Calculated properties

## rhombohedral BeHgZn3S5 (space group R3m)
SG4 results
electron effective mass m*: 0.19 m0

## triclinic Ca2C4N4Se3S (space group P1)
GGA-PBEsol results
remark: doubtful
electron effective mass m*: 1.23 m0

## tetragonal GeSbO2I (space group I4mm)
revTPSS results
remark: doubtful
electron effective mass m*: 0.28 m0

## Cu2ZnSnO4 (space group C2/m)
r2SCAN+D3(BJ) results
electron effective mass m*: 0.48 m0

## Mg3ZnO4 (space group R-3m)
DFT-LDA results
electron effective mass m*: 0.33 m0

## triclinic Zn3CdBi2P2N8 (space group P1)
HISS results
electron effective mass m*: 0.49 m0

## rhombohedral RbBrF2 (space group R-3m)
r2SCAN meta-GGA results
electron effective mass m*: 1.15 m0

## orthorhombic Fr2Na2TeSe (space group Imma)
TASK results
electron effective mass m*: 0.28 m0

## tetragonal Zn2GeSiN4 (space group I-4)
PBEsol+U results
electron effective mass m*: 0.26 m0

## trigonal MgZn5Te6 (space group P3m1)
DFT-LDA results
electron effective mass m*: 0.10 m0

## trigonal SrMg7O8 (space group P3m1)
r2SCAN meta-GGA results
electron effective mass m*: 0.36 m0

## YSc2GaN4 (space group Cmmm)
GGA-PBEsol results
electron effective mass m*: 0.21 m0

## tetragonal PbMg4SeTe4 (space group I4/mmm)
r2SCAN meta-GGA results
electron effective mass m*: 0.29 m0

## rhombohedral ZnScAsSe (space group R3m)
HSE06 hybrid DFT results
electron effective mass m*: 0.20 m0

## tetragonal CsNaMg2As2 (space group P4mm)
GGA-PBEsol results
electron effective mass m*: 0.13 m0

## tetragonal LiSr2AsO (space group P4/mmm)
r2SCAN+rVV10 results
remark: doubtful: the gap is so narrow that the bands may be inverted
electron effective mass m*: 0.19 m0

## triclinic La2YScO6 (space group P1)
GGA-PBEsol results
electron effective mass m*: 0.66 m0

## Ag2GeSiS4 (space group Fmm2)
HSE06 hybrid DFT results
electron effective mass m*: 0.40 m0

## trigonal InSbSSe2 (space group P3m1)
rVV10 results
electron effective mass m*: 0.16 m0

## Mg2CdZn2Se5 (space group R3m)
HSE06 hybrid DFT results
electron effective mass m*: 0.15 m0

## trigonal K2PbSe2 (space group P-3m1)
GGA-PBEsol results
remark: doubtful
electron effective mass m*: 0.62 m0

## Sc2OS2 (space group Cmc21)
r2SCAN+D3(BJ) results
electron effective mass m*: 0.82 m0

## Ca2AuN (space group R-3m)
DFT-LDA results
remark: doubtful
electron effective mass m*: 0.15 m0

## trigonal MgZn5O6 (space group P-3m1)
mBEEF results
remark: doubtful: the cell isn't fully relaxed
electron effective mass m*: 0.24 m0

## K5LiO2Po (space group P4/mmm)
r2SCAN meta-GGA results
electron effective mass m*: 0.39 m0

## La3ScSe4O4 (space group C2)
GGA-PBEsol results
remark: doubtful
electron effective mass m*: 0.55 m0

## orthorhombic In3VO4 (space group Imm2)
GGA-PBEsol results
electron effective mass m*: 0.60 m0

## Y2Ga3N5 (space group Imm2)
GGA-PBEsol results
electron effective mass m*: 0.91 m0

## monoclinic HgGa2PbBr4 (space group C2/m)
GGA-PBEsol results
electron effective mass m*: 0.29 m0

## Ca2ZnTe3 (space group P-3m1)
SCAN+rVV10 results
electron effective mass m*: 0.36 m0

## Sr4H3F5 (space group P-43m)
GGA-PBEsol results
remark: doubtful
electron effective mass m*: 2.61 m0

## tetragonal GaAl4As5 (space group I-4m2)
DFT-LDA results
electron effective mass m*: 0.19 m0